alpha-quartz SiO2 [P3_221, No. 154], Si-site K (K_Si) | HSE06 hybrid DFT (remark: this charge state isn't settled) | minimum K–O interatomic distance in charge state -3 2.38 Å | K dopant offset from the lattice site at q = -3 0.40 Å
anatase TiO2 [I41/amd], potassium-on-titanium substitution | DD-RSH-CAM (remark: this charge state isn't settled) | minimum K–O interatomic distance in charge state +3 2.47 Å | K dopant offset from the lattice site at q = +3 1.22 Å | minimum K–O interatomic distance in charge state +2 2.46 Å | K dopant offset from the lattice site at q = +2 1.48 Å | minimum K–O interatomic distance in charge state -1 2.34 Å | K dopant offset from the lattice site at q = -1 0.96 Å
t-ZrO2, Zr-site K (K_Zr) | DD-RSH-CAM (remark: this charge state isn't settled) | minimum K–O interatomic distance in charge state -1 2.42 Å | K dopant offset from the lattice site at q = -1 0.20 Å | minimum K–O interatomic distance in charge state -3 2.44 Å | K dopant offset from the lattice site at q = -3 0.02 Å
ZnO, K interstitial defect (K_i) | HSE06 hybrid DFT | minimum K–O interatomic distance in charge state +1 2.25 Å
alpha-SnO [P4/nmm, No. 129], Sn-site K (K_Sn) | HSE06 hybrid DFT | minimum K–O interatomic distance in charge state -1 2.59 Å | K dopant offset from the lattice site at q = -1 0.30 Å
monoclinic Ga2O3, K interstitial defect (K_i) | HSE06 hybrid DFT | minimum K–O interatomic distance in charge state +1 2.17 Å
zircon-type HfSiO4, K interstitial defect (K_i) | r2SCAN meta-GGA | minimum K–O interatomic distance in charge state +1 2.22 Å
ordered inverse spinel Zn2SnO4 [P4_122, No. 91], K interstitial defect (K_i) | r2SCAN meta-GGA | minimum K–O interatomic distance in charge state +1 2.22 Å
Cu2O [Pn-3m], K on Cu's site | HSE06 hybrid DFT | minimum K–O interatomic distance in charge state 0 2.38 Å | K dopant offset from the lattice site at q = 0 0.08 Å
zircon (ZrSiO4), K interstitial defect (K_i) | r2SCAN meta-GGA | minimum K–O interatomic distance in charge state +1 2.23 Å | minimum K–O interatomic distance in charge state 0 2.26 Å
rutile SnO2 [P4_2/mnm, No. 136], Sn-site K (K_Sn) | r2SCAN meta-GGA | minimum K–O interatomic distance in charge state -2 2.28 Å | K dopant offset from the lattice site at q = -2 0.35 Å | minimum K–O interatomic distance in charge state -3 2.29 Å | K dopant offset from the lattice site at q = -3 0.22 Å
B-Ta2O5 [C2/c, No. 15], Ta-site K (K_Ta) | HSE06 hybrid DFT (remark: this charge state isn't settled) | minimum K–O interatomic distance in charge state +4 2.50 Å | K dopant offset from the lattice site at q = +4 1.00 Å | minimum K–O interatomic distance in charge state +1 2.47 Å | K dopant offset from the lattice site at q = +1 1.25 Å | minimum K–O interatomic distance in charge state -1 2.43 Å | K dopant offset from the lattice site at q = -1 0.94 Å